[r2SCAN] intermetallic Y31MoAg32 [Im-3m, No. 229]: magnetic moment = 0.04 μ_B/atom
[r²SCAN+U] CrTi7F24 (chromium titanium fluoride) [P-1, No. 2] (remark: the magnetic order is undecided): magnetic moment = 0.31 μ_B/atom
[r2SCAN] Sc2Ni3Ir [R-3m]: magnetic moment = 0.00 μ_B/atom
[r²SCAN+rVV10] intermetallic Ta4Fe3 [P6/mmm, No. 191]: magnetic moment = 0.68 μ_B/atom
[r²SCAN+rVV10] Ag2HgSiSeS3 [Pc, No. 7]: magnetic moment = 0.00 μ_B/atom
[r²SCAN+rVV10] Pd3Se4 (palladium selenide) [C2/m, No. 12]: magnetic moment = 0.00 μ_B/atom
[r2SCAN] Ti2PtSi2 (titanium platinum silicide) [C2/m, No. 12]: magnetic moment = 0.00 μ_B/atom
[r²SCANh] Cu2Mg28AlSbO32 [Cmmm, No. 65]: magnetic moment = 0.00 μ_B/atom
[r2SCAN] Ruddlesden-Popper Ba2SnO4 [I4/mmm]: magnetic moment = 0.00 μ_B/atom
[r2SCAN] Ba2DyBiO6 (barium dysprosium bismuth oxide) [C2/m, No. 12] (remark: 4f moments left out): magnetic moment = 0.00 μ_B/atom
[r²SCANh] Ag16AlB15Se32 [I-4]: magnetic moment = 0.00 μ_B/atom
[r²SCAN+rVV10] Cu2ZnSnTe2Se2 [P1, No. 1]: magnetic moment = 0.00 μ_B/atom
[r²SCAN+rVV10] AgCd2GaTe2S2 [Fmm2, No. 42]: magnetic moment = 0.00 μ_B/atom
[r²SCAN+rVV10] CuIn5Te8 [C2]: magnetic moment = 0.00 μ_B/atom
[LDA] Zr2NiGe2 (zirconium nickel germanide) [C2/m, No. 12]: magnetic moment = 0.00 μ_B/atom
[r2SCAN] NaSn2P3 (sodium tin phosphide) [Cmc21, No. 36]: magnetic moment = 0.00 μ_B/atom